Calculated properties

1. AlN, N antisite on the Al site ($\mathrm{N_{Al}}$), charge -1, spin 1/2, about Cs symmetry, nucleus: Al with 4 N at 1.89 to 1.90 Å, 5.89 Å from the atom with the most spin, mean of 2 alike: r2SCAN on HSE06 geometries (remark: the isotropic part lacks core polarization) isotropic ²⁷Al hyperfine coupling a 2.84 MHz, axial ²⁷Al hyperfine coupling b (A∥ = a + 2b) 0.26 MHz
2. corundum (Al$_2$O$_3$), substitutional Cu on the Al site ($\mathrm{Cu_{Al}}$), charge +1, spin 1/2, about C1 symmetry, nucleus: Al with 6 O at 1.84 to 1.96 Å, 2.81 Å from the atom with the most spin: hybrid DFT (HSE06) (remark: the isotropic part lacks core polarization) isotropic ²⁷Al hyperfine coupling a -7.58 MHz, axial ²⁷Al hyperfine coupling b (A∥ = a + 2b) 0.53 MHz